Simulation summary

Formula; Symmetry; Method; Remark; Result
Th2Co2In; Cmmm; r2SCAN+rVV10; -; "elongation of the equilibrium shape 1.05; flatness of the equilibrium shape 1.09; share of the equilibrium shape on its main form of face 34 %; mean surface energy of the equilibrium shape 1.494 J/m²; formation energy of a 5 nm particle -0.036 eV per atom; sphericity of the equilibrium shape 0.95"
Hf3NbB4; #38; r2SCAN; -; "elongation of the equilibrium shape 1.06; flatness of the equilibrium shape 1.17; share of the equilibrium shape on its main form of face 37 %; mean surface energy of the equilibrium shape 2.68 J/m²; formation energy of a 5 nm particle -0.526 eV per atom; sphericity of the equilibrium shape 0.94"
corundum-type Cr2O3; -; r2SCAN; -; "elongation of the equilibrium shape 1; flatness of the equilibrium shape 1.02; share of the equilibrium shape on its main form of face 70 %; mean surface energy of the equilibrium shape 1.74 J/m²; formation energy of a 5 nm particle -2.294 eV per atom; sphericity of the equilibrium shape 0.89"
Mn6GaSnC2; #123; r2SCAN; -; "elongation of the equilibrium shape 1; flatness of the equilibrium shape 1.011; mean surface energy of the equilibrium shape 1.44 J/m²; formation energy of a 5 nm particle 0.029 eV per atom; sphericity of the equilibrium shape 0.90"
La6Rh3Te; #11; r2SCAN+rVV10; -; "elongation of the equilibrium shape 1.13; flatness of the equilibrium shape 1.265; mean surface energy of the equilibrium shape 0.83 J/m²; formation energy of a 5 nm particle -0.647 eV per atom; sphericity of the equilibrium shape 0.92"
NbTe4; P4/mcc; r2SCAN+rVV10; -; "elongation of the equilibrium shape 1.56; flatness of the equilibrium shape 1; share of the equilibrium shape on its main form of face 36 %; mean surface energy of the equilibrium shape 0.33 J/m²; formation energy of a 5 nm particle -0.288 eV per atom; sphericity of the equilibrium shape 0.93"
ordered HgTe0.8S0.2; #160; r2SCAN+rVV10; -; "elongation of the equilibrium shape 1.1; flatness of the equilibrium shape 1; share of the equilibrium shape on its main form of face 54 %; mean surface energy of the equilibrium shape 0.24 J/m²; formation energy of a 5 nm particle -0.078 eV per atom; sphericity of the equilibrium shape 0.90"
Rb5As2Br2; Cmce; r2SCAN+rVV10; -; "elongation of the equilibrium shape 1.09; flatness of the equilibrium shape 1.28; share of the equilibrium shape on its main form of face 25 %; mean surface energy of the equilibrium shape 0.27 J/m²; formation energy of a 5 nm particle -1.084 eV per atom; sphericity of the equilibrium shape 0.91"
NbS; #187; r2SCAN; with most of the surface rearranged; "elongation of the equilibrium shape 1.07; flatness of the equilibrium shape 1; share of the equilibrium shape on its main form of face 59 %; mean surface energy of the equilibrium shape 1.10 J/m²; formation energy of a 5 nm particle -0.936 eV per atom; sphericity of the equilibrium shape 0.96"
Ti2Ge; #189; r2SCAN; -; "elongation of the equilibrium shape 1; flatness of the equilibrium shape 1.12; mean surface energy of the equilibrium shape 2.054 J/m²; formation energy of a 5 nm particle -0.411 eV per atom; sphericity of the equilibrium shape 0.96"
La4Al2O; I4/mmm; r2SCAN+rVV10; -; "elongation of the equilibrium shape 1; flatness of the equilibrium shape 1.23; share of the equilibrium shape on its main form of face 24 %; mean surface energy of the equilibrium shape 0.908 J/m²; formation energy of a 5 nm particle -0.847 eV per atom; sphericity of the equilibrium shape 0.95"
trirutile LiV2F6; -; r2SCAN; -; "elongation of the equilibrium shape 1.19; flatness of the equilibrium shape 1; mean surface energy of the equilibrium shape 0.804 J/m²; formation energy of a 5 nm particle -3.161 eV per atom"
YCrO3; #62; r2SCAN; -; "elongation of the equilibrium shape 1.01; flatness of the equilibrium shape 1.037; mean surface energy of the equilibrium shape 1.74 J/m²; formation energy of a 5 nm particle -3.056 eV per atom"
Sc2GeO5; #15; r2SCAN; -; "elongation of the equilibrium shape 1.07; flatness of the equilibrium shape 1.085; share of the equilibrium shape on its main form of face 30 %; mean surface energy of the equilibrium shape 1.21 J/m²; formation energy of a 5 nm particle -2.994 eV per atom; sphericity of the equilibrium shape 0.92"
MgFeIr; Imma; r2SCAN; -; "elongation of the equilibrium shape 1.1; flatness of the equilibrium shape 1.091; share of the equilibrium shape on its main form of face 26 %; mean surface energy of the equilibrium shape 1.79 J/m²; formation energy of a 5 nm particle -0.020 eV per atom; sphericity of the equilibrium shape 0.96"
CaAg6Cd6; #71; r2SCAN+rVV10; -; "elongation of the equilibrium shape 1.01; flatness of the equilibrium shape 1.04; share of the equilibrium shape on its main form of face 15 %; mean surface energy of the equilibrium shape 1.035 J/m²; formation energy of a 5 nm particle 0.025 eV per atom; sphericity of the equilibrium shape 0.97"